Crystal & Case & Theory & Remark & Initial-state EB(defective) − EB(pristine) for Si 2p, averaged over 4 atoms 2.5 Å from the defect center [eV] & Initial-state EB(defective) − EB(pristine) for Si 2p, averaged over 11 atoms 3.9 Å from the defect center [eV] & Initial-state EB(defective) − EB(pristine) for Si 2p, averaged over 4 atoms 4.5 Å from the defect center [eV] \\
\hline
diamond cubic Si & substitutional tin atom, net charge 0 e & r²SCAN & such values missed their lab check; one k-point can split like atoms by about 0.3 eV; the frozen core may make Si's shifts 10 to 20% too large & -0.10 & -0.01 & 0.03 \\